| crystal | symmetry | system | method | remark | result |
|---|---|---|---|---|---|
| SiI2N(C(CH3)(NCH3))(CH3) adsorbed on Si-terminated MnP-type RhSi(011) (axes b < a < c) | - | - | rev-vdW-DF2 | some starts fell apart, so it may be short-lived | shortest N-Si distance (adsorbate N, surface Si) 1.88 Å; shortest Si-Rh distance (adsorbate Si, surface Rh) 2.38 Å; shortest I-Rh distance (adsorbate I, surface Rh) 3.04 Å; shortest I-Si distance (adsorbate I, surface Si) 2.73 Å; longest intra-adsorbate C-N bond length 1.47 Å; C-C bond length of the adsorbed species 1.50 Å |
| a-InGaZnO (In:Ga:Zn = 4:2:3) | - | O atom (bonded to 1 In and 3 Zn at 1.93 to 2.14 Å), pristine structure from quench run 6 | r2SCAN | such values missed their lab check; a learned potential made the glass | C_Q(¹⁷O) -1.74 MHz; η (EFG) 0.66 |
| outward diffusion of N at the Mo(110) surface | - | the most weakly bound atom of an adsorbed layer of 10.7 N atoms/nm² (6 per cell), with the others left on the surface, from its most stable site up to 2.15 Å deep to that on the surface | RPBE on rescaled rev-vdW-DF2 geometries | not checked against measurements; the saddle leads to a state with another adatom moved | overall ΔE‡ (no ZPE correction) 1.64 eV |
| H-terminated Si(111) (one H per top-layer Si atom) | - | C atom (in C5H9O2; bonded to 3 H and C; one of 2 alike) of reacted acetylacetone (enol) (turned into C5H9O2 (with H from the slab, on Si)), areal coverage of 0.87 per square nanometer | HSE06 ΔSCF on r2SCAN+rVV10 geometries | not checked against measurements; other products may be lower | C 1s binding energy shift relative to C bonded to 3 H and C in gas-phase Hacac (1.50 Å from its heavy neighbor) -1.57 eV |
| B at an W site in a-W₂N | - | site-averaged | RPBE on r2SCAN geometries | not checked against measurements; a learned potential made the glass; some hops end in hardly any well; some hops don't start from their lowest state; sites were chosen for an easy hop of the host's atom | E_m (hop into adjacent W vacancy) 1.60 eV |
| a-SiO₂ slab with 4.1 surface OH per nm² | - | reaction Mo(MeCp)(CO)2(NO) → Mo(MeCp)(CO)(NO)* + CO (Mo(MeCp)(CO)2(NO) = dicarbonyl(methylcyclopentadienyl)(nitrosyl)molybdenum), 1.45 nm² supercell | optB88-vdW//r2SCAN+rVV10 | r2SCAN+rVV10 missed its lab check on barriers; a lower path may exist; one patch of a glass that a learned potential made; the slab has a lower form | activation barrier from the adsorbed state 2.08 eV; apparent activation energy relative to the separated reactants 0.68 eV |
| LiTaO3 | R3c | LiNbO3-type structure, in biaxial tension in (10-10), equal strains in the plane, free along its normal | r2SCAN | - | E_strain at 0.8% biaxial strain 1.1 meV atom⁻¹; E_strain at 2% biaxial strain 7.5 meV atom⁻¹; E_strain at 4% biaxial strain 29.0 meV atom⁻¹ |
| HF-mediated Si–O bond scission in the SiO₂ model cluster Si(OSiH₃)F₂-OSiH₃ in water | - | 3 added explicit waters, c(etchant) = 1 mol/L, along the associative path | ωB97M-V/C-PCM//B3LYP-D4 | this method missed its lab check | reactant-complex free energy at 25 °C, referenced to the free reactants 32.8 kJ mol⁻¹; Gibbs free energy of the first transition state (Si-F bond formation and 2 H transfers) relative to the separated reactants at 25 °C 49.2 kJ mol⁻¹; Gibbs free energy at 25 °C of adduct intermediate Int1 referenced to the infinitely separated reactants 32.3 kJ mol⁻¹; second-intermediate free energy referenced to the free reactants (adduct, 25 °C) 40.9 kJ mol⁻¹; G(TS3, Si-O breaking) − ΣG(isolated reactants) at 25 °C 46.6 kJ mol⁻¹; Gibbs energy ΔG of the post-reactive complex relative to the reactants at infinite separation (25 °C) 39.7 kJ mol⁻¹ |
| aminated monoclinic HfO2(001), with 3.8 bridging NH2 and 3.8 bridging OH per nm² | - | recoil ejection of OH from the surface, recoil: 8.422 eV to whole OH, direction: outward normal, O-Hf bonds to surface: 2, depth of group's O below highest atom: 1.69 Å, cell: 1.06 nm², temperature: 0 K, one trajectory | r2SCAN molecular dynamics | - | rise in potential energy 5.57 fs into the simulation 0.70 eV; rise in potential energy 11.5 fs into the simulation 2.07 eV; rise in potential energy 18.05 fs into the simulation 3.29 eV; rise in potential energy 24.18 fs into the simulation 4.23 eV; rise in potential energy 32.19 fs into the simulation 5.11 eV; rise in potential energy 41.8 fs into the simulation 5.59 eV |
| hydrogenated amorphous silicon carbonitride (a-SiCN:H, 39 at.% H, Si₃₆N₂₂C₂₈H₅₄ cell) | - | one CO molecule, at the migration bottleneck of one glass model, centred 2.1 Å from the nearest atom before gas insertion, tightest contact 2.32 Å from guest O to host H | r2SCAN+rVV10 | not checked against measurements; the glass is a bond-switching model; for the intact gas, which may also react with the glass | energy barrier for permeation from the gas phase to the highest saddle point on the most favourable path through the glass 0.06 eV; E_TS − E_min for diffusion (TS: highest point of the easiest path through the glass, min: lowest-energy site) 0.34 eV; ZPE correction to the activation energy of permeation 0.03 eV |
| gaseous PbOF2 | - | name: difluorooxolead | ωB97M-V//ωB97X-D3(BJ) | not checked against measurements | vertical ionization potential 11.16 eV; adiabatic ionisation potential (AIP) 10.87 eV; vertical electron affinity EA_v 2.54 eV; electron affinity (adiabatic) 4.16 eV |
| 2H-MoS₂ (P63/mmc) with 12.5% of the Mo atoms replaced by Re (2.3×10²¹ cm⁻³) | - | bulk layered structure, periodically repeated neutral impurities, r2SCAN+rVV10 lattice of the pure host, spin-orbit coupling not included | r2SCAN on r2SCAN+rVV10 geometries | not checked against measurements | rigid-band E_F − E_CBM of the pure host at equal electron concentration 0.196 eV; DOS(E_F) of the pristine host under equivalent rigid-band electron doping 2e+22 per eV per cm³ |